Simulation summary

Within HSE06, the (110) surface of Co3Pt2Ni4 [C2/m] (9.7 Å film) is found to have a theoretical Eg of 0.00 eV.
Within r2SCAN, a Nb-for-Hf substitution (Nb_Hf) in ScHf2Co4Si4 [C2/m] (1 in 6) is found to have an a of 7.449 Å, a unit-cell parameter b of 12.47 Å, a length of lattice vector c of 3.742 Å, a mean distance between the dopant and its 12 nearest neighbours of 2.730 Å and a lattice volume change on a per-atom basis of -0.673 %.
Within r²SCAN+SOC, Ta8V [I4/mmm] is found to have a density of states N(E) averaged over approximately EF ± 0.2 eV of 1.381 states/eV per atom.
Rb2K4SbBi [P-6m2] was studied in BEEF-vdW, where its formation energy per atom equals -0.37 eV atom⁻¹.
Within r2SCAN, a neutral C interstitial (C_i) in Hf5ZrN6 [Cm] (36-atom cell) is found to have a density of states N(E) averaged over approximately EF ± 0.4 eV of 0.231 states/eV per atom.
Within BEEF-vdW, the (001) surface of BaPt4Al4 [I4/m] (9.2 Å film) is found to have a workfunction of 4.59 eV.
CoPd3Se6 [R-3] was studied in PBEsol+DMFT, where its largest lasting magnetic moment of any d shell in the paramagnetic regime equals 0.164 Bohr magnetons, its maximum equal-time d-shell moment equals 1.392 Bohr magnetons and its quasiparticle mass enhancement equals 1.138.
A neutral vacancy on the C sublattice (v_C) (next to 1 Mo, 4 Ti and 1 V) in Ti6VMoC4 [R3m] (24-atom cell) was studied in PBEsol, where its density of states N(E) averaged over approximately EF ± 0.4 eV equals 0.791 states/eV per atom.
The (100) surface of Mg2Ir2Si [P4/mbm] (9.1 Å film) was studied in PBEsol, where its workfunction equals 4.06 eV.
Within HSE06, Ir substituting for Bi in Bi2Ge3O9 [P63/m] (1 in 4) is found to have a theoretical largest spacing between adjacent energy levels near the Fermi level of 3.221 eV and a theoretical highest occupied to lowest unoccupied eigenvalue gap of 3.221 eV.
A neutral vacancy on the N sublattice (V_N) (site 5 of 5) in Ga2Al3N5 [R3m] (40-atom cell, from the pure elements) was studied in PET-OMat-S+D3(BJ) (machine-learned potential), where its E_f equals 4.25 eV.
The (100) surface of Ti2Pt2Pd [P4/mbm] (7.3 Å film) was studied in rMS-RPBEl, where its workfunction equals 4.26 eV.
The (100) surface of YCuO3 [Pnma] (12.4 Å film) was studied in MACE-MPA-0 (machine-learned potential), where its surface energy equals 0.92 J m⁻².
A neutral Cd-on-Zn antisite (site 1 of 2) in MgCdZn2Te4 [I-4] (40-atom cell) was studied in GW (G₀W₀@r²SCAN), where its theoretical largest spacing between adjacent energy levels near the Fermi level equals 2.476 eV and its theoretical highest occupied to lowest unoccupied eigenvalue gap equals 2.476 eV.
Within r2SCAN, a Si-for-Se substitution (Si_Se) (site 2 of 3) in ZrSe3 [P2_1/m] (1 in 24) (remark: doubtful: it includes the strain energy of another functional's geometry) is found to have a substitution energy E_sub of 1.98 eV.
Within PBEsol, HfTi2Pt2NiAl3 [Amm2] is found to have a formation energy per atom of -0.83 eV atom⁻¹.
Within PBEsol, a Te-for-Se substitution (Te_Se) (4-fold site) in Sn2HgSe3 [C2/c] (1 in 12) is found to have an a of 6.109 Å, a unit-cell parameter b of 14.11 Å, a length of lattice vector c of 16.75 Å, a mean distance between the dopant and its 4 nearest neighbours of 2.967 Å and a lattice volume change on a per-atom basis of 1.577 %.
Within GAM, K2TeBr4I2 [C2/m] is found to have a directional harmonic mean hole mass ⟨1/mh*⟩⁻¹ of 1.512 m_e.
The (11-20) surface of RbLiGeF6 [P312] (5.2 Å film) was studied in HSE06, where its surface energy equals 0.25 J m⁻².
The (101) surface of Pt2Pd3Cu [P4/mmm] (10.7 Å film) was studied in HSE06, where its workfunction equals 4.92 eV.
Within r²SCAN+rVV10, the (001) surface of Ti2Rh3 [I4/mmm] (7.5 Å film) (remark: doubtful: it includes the strain energy of another functional's geometry) is found to have a surface energy of 2.06 J m⁻².
RbCrCl3 [C2/c] was studied in HSE06 (remark: not the ground state), where its formation energy per atom equals -1.75 eV atom⁻¹.
The (100) surface of InBi3Te4 [I4/mmm] (12.8 Å film) was studied in HSE06 (remark: doubtful: it includes the strain energy of another functional's geometry), where its surface energy equals 0.18 J m⁻².
Neutral interstitial Si (Si_i) in SnGe3Si12 [Cm] (48-atom cell) was studied in GFN1-xTB (tight binding), where its theoretical largest spacing between adjacent energy levels near the Fermi level equals 0.215 eV and its theoretical highest occupied to lowest unoccupied eigenvalue gap equals 0.215 eV.